Crystal  Case  Method  Remark  Result
gas-phase dissociation PEt3⁺ → PEt2⁺ + C2H5  -  ωB97M-V//ωB97X-D3(BJ)  not checked against measurements  dissociation energy at 0 K 2.78 eV
wurtzite Al0.67Sc0.33N(0001) capacitor with W-terminated WN(0001) electrodes under short-circuit boundary conditions  8 cation planes thick, ordered alloy with zigzag chains of the rarer cation, NiAs-type WN strained to fit the film, abrupt single-domain model  self-consistent HSE06 on r2SCAN+rVV10 geometries  the same calculation in HSE06 missed its lab check; a hybrid is unreliable in the metal  EC − EF at the interface that the polarisation points away from 0.99 eV; n-type SBH (polarization into the interface) 1.99 eV; hole Schottky barrier height with polarization pointing away from the interface 3.27 eV; hole barrier Φh at the interface with positive bound polarization charge 2.27 eV
zircon-type HfSiO4  N hopping between interstitial positions, path: the lowest for long-range travel along one line, charge -3  hybrid DFT (HSE06)  a rival form or path lies close; not checked against measurements  lowest principal value of the migration dipole tensor, P_saddle − ⟨P_ground⟩ with the ground state averaged over its orientations (positive when it dilates the lattice) -11.7 eV; ΔP2 (ΔP1 ≤ ΔP2 ≤ ΔP3), principal values of the saddle-point elastic dipole minus the orientation-averaged ground-state dipole, positive = expansive -8.3 eV; ΔP_max, largest principal elastic dipole of the transition state after subtracting the orientation-averaged ground-state dipole (positive for dilatation of the crystal) 0.4 eV
the reaction MoOCl4* → MoOCl3* + Cl* on Mo(110) precovered with 3.6 C2H5 per nm²  1.12 nm² cell  r2SCAN+rVV10//rev-vdW-DF2  the same calculation in rev-vdW-DF2 missed its lab check on clean surfaces' barriers; the layer rearranges into a higher form than its reference, and a lower one may exist; an adsorbed state may be short-lived; it may split as it lands  activation energy (Ea) relative to the adsorbed reactant state 0.18 eV
a-In–Ga–Zn–O with cation ratio In:Ga:Zn = 3:2:1  In atom (neighbours O at 2.14, 2.15, 2.22 and 2.27 Å; H at 1.77 Å; nearest metal Ga at 2.98 Å; 1.77 Å from the defect) at an O vacancy holding one H (charge +1; as H on metal; the missing O was bonded to 2 In and 1 Zn; nearest metals In at 1.9 Å, Zn at 2.3 Å, In at 2.6 Å, Ga at 2.9 Å and Ga at 3.3 Å)  LAK ΔSCF on r2SCAN geometries  not checked against measurements; a learned potential made the glass; includes a lasting rearrangement of the glass; without the cell's charged background, about 0.2 eV higher per unit of positive charge  In 3d core-level binding energy shift relative to the In average in the defect-free film 0.82 eV
elementary step Al(N(CH3)2)(CH3)2* → N(CH3)2* + Al(CH3)2* on Al3Ta(110) with Al termination  -  optB88-vdW//rev-vdW-DF2  this method puts whole depositions too far uphill  reaction energy E_rxn, non-interacting separate adsorbates 0.41 eV
Hf(NMe2)4 on the clean Ti(0001) surface  coverage 0.84 per nm², intact  vdW-DF2  the same calculation in r2SCAN+rVV10 missed its lab check; may include a change of the slab's magnetic state; at best metastable, as a reacted form is lower in r2SCAN+rVV10  E_slab+ads − E_slab − E_ads,free -2.29 eV
baddeleyite (ZrO2)  C–H complex (C(O)–H(i)), charge 0, spin 1/2, on the O site with 3 Zr at a mean 2.09 Å, about C1 symmetry, nucleus: O with 4 Zr at 2.14 to 2.27 Å, 2.63 Å from the atom with the most spin  hybrid DFT (HSE06)  this charge is never the stable one  ¹⁷O hyperfine coupling (Axx + Ayy + Azz)/3 -8.17 MHz; ¹⁷O anisotropic HFCC A_aniso (A∥ = A_iso + 2A_aniso) -4.17 MHz; nuclear quadrupole coupling constant of ¹⁷O -0.71 MHz; asymmetry of the EFG tensor 0.20; integrated spin magnetization in the atom's Voronoi volume 0.024 electrons; s-orbital spin population in the atom's PAW sphere 0.001 electrons
gas-phase DEA reaction SiBr2I2 + e⁻ → SiBrI2 + Br⁻  -  PBE0-D3(BJ)//ωB97X-D3(BJ)  not checked against measurements  reaction threshold energy from thermochemistry at 0 K 0.30 eV
SiO2 on Si(001) under 1.5% biaxial compression  O atom (bonded to 1 H at 0.96 Å and 1 Si at 1.61 Å with an angle of 120°; 5.4 Å into the amorphous SiO2 from the interface) in a stack  r2SCAN ΔSCF on HSE06 geometries  atoms' shifts narrowly missed their lab check; one small model of the interface  ΔEB(O 1s) referenced to the average line position inside the a-SiO2 layer -0.13 eV
dissociation of adsorbed SiCl2CH3 into adsorbed SiClCH3 and Cl on Ru(0001)  -  RPBE//rev-vdW-DF2  -  activation energy (Ea) relative to the adsorbed reactant state 0.14 eV
uncovered Pt(111) substrate  one impact of a neutral 6.8 eV Xe atom, incident at 45° from the normal, on a line that passes 1.59 Å from Pt at the top and 1.69 Å from Pt at the top, slab at 0 K, depths below the host's highest atom, negative above it  r2SCAN molecular dynamics  one trajectory, not a mean  nearest-neighbor distance of the projectile at t = 113.7 fs 2.24 angstrom; nearest-neighbor distance of the projectile at t = 136.4 fs 2.46 angstrom; nearest-neighbor distance of the projectile at t = 193.3 fs 2.86 angstrom; nearest-neighbor distance of the projectile at t = 246.8 fs 3.45 angstrom; nearest-neighbor distance of the projectile at t = 299.8 fs 4.12 angstrom; nearest-neighbor distance of the projectile at t = 353.2 fs 4.77 angstrom